When cubic NiRuP [F-43m, #216] is calculated with r²SCAN, the magnetization M is 0.00 μB/atom. When Cs2RbAu3As2 [R-3m] is calculated with HSE06, the calculated E_g is 1.82 eV. We ran r2SCAN+rVV10 on monoclinic NaBe2F5 [Cm, #8] and found that its magnetization M is 0.00 μB/atom. When triclinic Ba2Al6S11 [P1, #1] is calculated with r²SCAN, the volume is 23.6 Å^3/atom.